Computed values

TaSi(0001) surface [P6_3/mmc], 4.9 Å film by GGA-PBEsol => workfunction 4.91 eV